MgLi<sub>2</sub>Si (F-43m, no. 216), spin-paired calculation; r2SCAN meta-GGA; cell volume per atom: 16.0 Å3/atom
LiSr2Cu3Se4 (P21/m); r²SCAN+rVV10; cell volume per atom: 20.4 Å3/atom